Computed values

With r2SCAN meta-GGA, we obtain for the (102) surface plane of Pd3Ni (space group P4/nmm, #129) a surface energy of 1.75 J m-2. With r2SCAN+rVV10, we obtain for the (101) surface plane of K2Ge2SiO7 (space group P-421m, #113) a surface energy of 0.82 J m-2. With r2SCAN+rVV10, we obtain for the (001) surface plane of ZnK4Se3 (space group P21/m, #11) a surface energy of 0.23 J m-2. With r2SCAN meta-GGA, we obtain for the (103) surface of TaPd2 (space group I4/mmm) a surface energy of 2.44 J m-2. With r2SCAN+rVV10, we obtain for the (100) surface plane of bowieite (Rh2S3) a surface energy of 1.08 J m-2. With r2SCAN+rVV10, we obtain for the (110) surface plane of half-Heusler FeVSb a surface energy of 1.77 J m-2. Calculations on the (110) surface plane of cubic TaThN3 with r2SCAN meta-GGA yield a surface energy of 0.55 J m-2. With r2SCAN meta-GGA, we obtain for the (010) surface plane of Al3Ga5PdO14 (space group Cm, #8) a surface energy of 2.02 J m-2. Calculations on the (110) surface plane of Ti2Si2O7 (space group C2/m, #12) with r2SCAN meta-GGA yield a surface energy of 0.75 J m-2. With r2SCAN meta-GGA, we obtain for the (12-32) surface plane of MoMg3O6 (space group R-3, #148) (remark: perhaps lowered by a distortion) a surface energy of 1.04 J m-2. Calculations on the (102) surface plane of PdBi2O4 (space group P4/ncc, #130) with r2SCAN meta-GGA yield a surface energy of 0.64 J m-2. Calculations on the (10-10) surface plane of WMgN2 (space group P63/mmc, #194) with r2SCAN meta-GGA yield a surface energy of 2.75 J m-2.